Computed values

crystal	space group	case	method	remark	result
MgZnSeS	P3m1	Se(S)	r2SCAN with HSE06 band edges	Its formation energy is below zero at every Fermi level, so either the crystal takes up this defect in bulk, or a competing phase that would limit it isn't listed	number of unpaired spins in charge state +1 1; number of unpaired spins in charge state 0 0.00
Sr₉Cu₂Zn₄O₁₄	C2/m	Al(Zn), Wyckoff position 4i (0.39, 0, 0.8), at the chemical potential limit that most favours the defect	r2SCAN with HSE06 band edges	-	formation energy at the VBM for charge state +1 -1.59 eV; formation energy at the VBM for charge state -1 5.06 eV